Calculated properties

With PBE, we obtain for a sheet of Bi3SbSeSTe4 (remark: doubtful) an E$_{vac}$ − E$_{VBM}$ of 5.04 eV.
With PBE+D3, we obtain for the (10-10) surface of wurtzite MgTe in P63mc (15.8 Å film) an E$_{vac}$ − E$_{VBM}$ of 5.85 eV.
With HSE06, we obtain for a neutral Ge-on-Te antisite in a sheet of GaGeTe (24-atom cell) (remark: doubtful) an E$_{vac}$ − E$_{VBM}$ of 5.21 eV.
Experiment gives Na3Sb (P63/mmc) an ionisation energy of 3.1 eV (film, effective photoemission threshold of photocathode). With SCAN, we obtain for the (0001) surface of hexagonal Na3Sb in P63/mmc (4.8 Å film) an E$_{vac}$ − E$_{VBM}$ of 2.82 eV.
With r2SCAN, we obtain for the (110) surface plane of Pb$_5$S$_4$Se in I4/mmm (11.8 Å thin film) an E$_{vac}$ − E$_{VBM}$ of 4.39 eV.
With LDA, we obtain for the (0001) surface plane of ilmenite-type ZnSnO$_3$ in R$\bar{3}$ (14.3 Å thin film) an E$_{vac}$ − E$_{VBM}$ of 7.27 eV.
With LDA, we obtain for the (110) surface plane of zinc blende SnC in F$\bar{4}$3m (8.9 Å thick hydrogen-passivated film) an E$_{vac}$ − E$_{VBM}$ of 4.67 eV.
Calculations on the (11-20) surface of InAlP2 in P3m1 (10.0 Å film) with HSE06@PBE yield an E$_{vac}$ − E$_{VBM}$ of 5.86 eV.
With HSE06+D3(BJ)-ATM, we obtain for the (11-20) surface of GaIn3As4 in R3m (8.6 Å film) an E$_{vac}$ − E$_{VBM}$ of 5.32 eV.
With PBE, we obtain for the (11$\bar{2}$0) surface plane of InGaSb$_2$ in P3m1 (8.9 Å thin film) an E$_{vac}$ − E$_{VBM}$ of 4.63 eV.
Calculations on the (11-20) surface of Al2O3 in R-3 (4.8 Å film) with PBE yield an E$_{vac}$ − E$_{VBM}$ of 7.08 eV.
With PW91, we obtain for the (10$\bar{1}$0) surface plane of Al$_2$GaB$_3$N$_3$P$_3$ in P31m (9.6 Å thin film) an E$_{vac}$ − E$_{VBM}$ of 5.15 eV.